Simulation summary

| compound | symmetry | system | functional | remark | result |
|---|---|---|---|---|---|
| Hf1 Pt1 S2 Se2 | Cm | - | optB88-vdW | doubtful | hole mass (harmonic mean over directions) 1.401 m_e |
| Al4PAsSb2 | Cm | -1.5% uniaxial strain along [001] | mBJ | - | hole mass (harmonic mean over directions) 0.298 m_e |
| Ca₂ScBiO₆ (calcium scandium bismuth oxide) | Fm-3m | - | DFT (PBEsol) | - | hole mass (harmonic mean over directions) 1.151 m_e |
| chalcopyrite AgGaS2 | I-42d | +1.6% biaxial strain in the (100) plane | SG4 | - | hole mass (harmonic mean over directions) 0.407 m_e |
| Cs₄Au₂BiP (cesium gold bismuth phosphide) | Amm2 | - | DFT (PBEsol) | - | hole mass (harmonic mean over directions) 0.884 m_e; shear modulus (Hill average) 4.94 GPa; Young's modulus (Hill average) 13.42 GPa; Poisson's ratio (Hill average) 0.359; longitudinal speed of sound in a polycrystal 1.882 km/s |
| Al4 As3 Sb1 | R3m | +2% uniaxial strain along [0001], other dimensions held | r2SCAN meta-GGA | - | hole mass (harmonic mean over directions) 0.272 m_e; energy relative to the unstrained cell 4.240 meV/atom; uniaxial stress, positive in tension 2.751 GPa |
| Ca2MnSbO6 | C2/m | - | r²SCAN+rVV10 | not the ground state | hole mass (harmonic mean over directions) 1.407 m_e; largest spin moment on one atom 3.425 μB |
| Sc₃Ga₂Al₃P₈ (scandium gallium aluminum phosphide) | Cmm2 | +1.6% biaxial strain in the (001) plane | DFT-LDA | - | hole mass (harmonic mean over directions) 1.620 m_e |
| LiCa₂AgCl₆ (lithium calcium silver chloride) | R3 | - | DFT (PBEsol) | doubtful | hole mass (harmonic mean over directions) 3.477 m_e |
| Rb₂KCu₃As₂ (rubidium potassium copper arsenide) | R-3m | - | PBEsol+D3(BJ) | - | hole mass (harmonic mean over directions) 1.010 m_e |
| C₃₀H₃₆Br₂N₂S₄ | P-1 | - | TM | - | hole mass (harmonic mean over directions) 4.711 m_e |
| Se3 Sn4 Te1 | - | two-dimensional crystal | DFT (PBEsol) | doubtful | hole mass (harmonic mean over directions) 0.068 m_e |
| Ge3 N8 Si3 | R3 | - | DFT (PBEsol) | doubtful | hole mass (harmonic mean over directions) 1.428 m_e |
| AlO (aluminum(II) oxide) | P4₁2₁2 | on the lattice of GaO | r2SCAN meta-GGA | - | hole mass (harmonic mean over directions) 1.995 m_e; shear modulus (Hill average) 45.38 GPa; Young's modulus (Hill average) 115.2 GPa; elastic constant C11 110.4 GPa; elastic constant C12 67.69 GPa |
| TlCdCrCl₆ (thallium cadmium chromium chloride) | P312 | - | DFT-LDA | - | hole mass (harmonic mean over directions) 1.786 m_e; largest spin moment on one atom 2.628 μB; magnetocrystalline anisotropy (positive for an easy axis) -0.001 meV/atom; magnetocrystalline anisotropy per volume (positive for an easy axis) -0.006 MJ/m³; orbital moment of the most magnetic element -0.033 μB |
| Tl2SCl4Br2 | I4/mmm | - | HLE16 | - | hole mass (harmonic mean over directions) 2.709 m_e |
| S1 Se2 Y2 | C2/m | - | TASK | - | hole mass (harmonic mean over directions) 0.704 m_e |
| C₇H₆N₂ | P2₁ | at 2 GPa | rVV10 | - | hole mass (harmonic mean over directions) 4.479 m_e |
| Ag3 F1 O4 S1 | P-43m | -2.4% biaxial strain in the (001) plane | HLE17 | - | hole mass (harmonic mean over directions) 1.534 m_e |
| Cl2 I1 Na1 | P6₃/mmc | - | r2SCAN meta-GGA | - | hole mass (harmonic mean over directions) 1.218 m_e |
| Cs₃KAg₂As₂ (cesium potassium silver arsenide) | Pm | - | DFT (PBEsol) | - | hole mass (harmonic mean over directions) 1.665 m_e; shear modulus (Hill average) 7.76 GPa; Young's modulus (Hill average) 20.49 GPa; Poisson's ratio (Hill average) 0.320; longitudinal speed of sound in a polycrystal 2.436 km/s |
| monoclinic Ga2S3 | Cc | - | GLLB-SC | - | hole mass (harmonic mean over directions) 0.928 m_e |
| Ba2 Cl2 P1 Tl1 | P-6m2 | +3% biaxial strain in the (0001) plane | DFT (PBEsol) | doubtful | hole mass (harmonic mean over directions) 4.551 m_e |
| AgC₂N₃ (silver(I) dicyanamide) | Pnma | at 6 GPa | r2SCAN meta-GGA | - | hole mass (harmonic mean over directions) 2.425 m_e |